First-principles data

## delafossite PtCoO2, Mn_Co, on 1 of 7 sublattice sites
r2SCAN meta-GGA results
ΔE_sub: -0.92 eV

## Li2SrGeS4 in I-42m, (100) facet, 9.8 Å thick layer
SOGGA results
remark: doubtful: it includes the strain energy of another functional's geometry
surface energy per unit area: 0.49 J/m^2

## In4Ga4SiP5Sb2 in Cm, close pair
r2SCAN meta-GGA results
remark: doubtful
energy change ΔE on forming the pair from isolated defects: -0.392 eV

## Sr2Ga2TaNbO10 in P-1
SevenNet-0 (machine-learned potential) results
S-wave velocity of the polycrystalline material: 3.004 km s⁻¹
ΘD (elastic): 412.6 K

## MoRu4Al3 in P4/mmm, neutral v_Al (site 2 of 3), 32-atom supercell
mTASK results
N(E) within ~0.4 eV of EF: 0.481 states/eV per atom

## Ca2MnSbO6 in C2/m, neutral Ca_Sb, 40-atom supercell
HSEsol results
remark: not the ground state
calculated energy of the lowest unoccupied state relative to the highest occupied state: 0.000 eV
total magnetic moment per cell: 13 μB
maximum local spin moment: 3.069 μB

## Hf3AuN in R-3m, C_N, on 1 of 7 sublattice sites
r2SCAN meta-GGA results
N(E) within ~0.4 eV of EF: 0.492 states/eV per atom

## YHfSb in P4/nmm, (100) facet, 8.5 Å thick layer
HSE12s results
N(E) within ~0.2 eV of EF: 0.895 states/eV per atom

## BPSe4 in I-4
TM results
average volume per atom: 22.2 Å³/atom

## Pt2NiTe6 in P-31m
HSE06 hybrid DFT results
calculated E_gap: 0.00 eV

## PdCu2Al in F-43m
EAM (force field) results
remark: without LO-TO splitting
top zone-centre optical mode: 252 cm⁻¹

## MgGeP2 in I-42d, W substituting for Mg, 12.5% W
r2SCAN meta-GGA results
unit cell dimension a: 5.682 Å
length of lattice vector c: 10.84 Å
mean dopant-site bond length (CN = 4): 2.339 Å
ΔV/V (per-atom volumes): -0.574 %

## TiAlCu3 in R3m
GAM results
net spin moment: 0.03 μB/atom

## TiBi2FeO6 in R3, neutral v_O (4-fold site), 30-atom simulation cell, with respect to the elemental phases
r2SCAN meta-GGA results
E_form: 4.08 eV

## orthorhombic gadolinium scandium oxide
PBEsol+SOC results
net spin moment: 1.39 μB/atom

## NbW2MoS8 in Pm, sheet, 1 layer
r²SCAN+D3(BJ) results
vacuum work function: 5.97 eV

## CoNi4Si10 in C2/m, Ge substituting for Si (site 1 of 5), 1 in 30
HSE06 hybrid DFT results
N(E) within ~0.4 eV of EF: 0.167 states/eV per atom

## wurtzite zinc(II) selenide, Ge_Se, on 1 of 18 sublattice sites
r2SCAN meta-GGA results
total magnetic moment per cell: 2 μB
maximum local spin moment: 0.448 μB

## MoSCl3 in P-1
HSEsol results
calculated largest gap near EF: 2.313 eV
calculated energy of the lowest unoccupied state relative to the highest occupied state: 2.313 eV
maximum local spin moment: 0.776 μB

## LuSbI6 in C2
HISS results
calculated E_gap: 3.38 eV

## Ba2Ir2Al7In in P2/m
HSE06 hybrid DFT results
remark: doubtful
N(E) within ~0.4 eV of EF: 0.258 states/eV per atom

## NbWB in Cmcm, (001) facet, 6.3 Å thick layer
MGGAC results
N(E) within ~0.2 eV of EF: 0.469 states/eV per atom

## MnNi5 in Cmmm, (010) facet, 20.9 Å thick layer
r2SCAN meta-GGA results
vacuum work function: 4.65 eV

## Sr2SbBr in I4_1/amd, (101) facet, 11.6 Å thick layer
mTASK results
E_vac − E_VBM: 2.54 eV

## Zn6TeSe5 in C2
GGA-PBEsol results
average volume per atom: 20.9 Å³/atom

## Mo3VSe8 in P-6m2
HSE06 hybrid DFT results
N(E) within ~0.4 eV of EF: 0.041 states/eV per atom
near-EF spin polarization: 27.59 %
maximum local spin moment: 1.250 μB

## Ag4Hg2Ge2Te3SSe4 in P1
GGA-PBEsol results
ρ: 6.513 g/cc
average nearest-neighbor distance ⟨dNN⟩: 2.494 Å
unit cell dimension a: 7.330 Å
cell parameter along the b axis: 7.334 Å
length of lattice vector c: 8.604 Å
mean S–neighbor distance (4 nearest neighbors): 2.480 Å

## LaYPd6 in P4/mmm, Ca_Y, on 1 of 4 sublattice sites
GGA-PBEsol results
N(E) within ~0.4 eV of EF: 0.580 states/eV per atom

## MoPd9Ag2 in P4/mmm, neutral v_Pd (site 1 of 4), 24-atom supercell
HSE12s results
N(E) within ~0.4 eV of EF: 0.554 states/eV per atom

## FeSn4 in P4/mcc, (101) surface, 6.4 Å film
HSE06 hybrid DFT results
net spin moment: 0.43 μB/atom

## PdNiAu6 in I4/mmm, (100) facet, 10.1 Å thick layer
r2SCAN meta-GGA results
vacuum work function: 5.20 eV

## RuFeP4 in P2/m
GGA-PBEsol results
remark: doubtful: the gap is so narrow that the bands may be inverted
directional harmonic mean hole mass ⟨1/mh*⟩⁻¹: 0.574 mₑ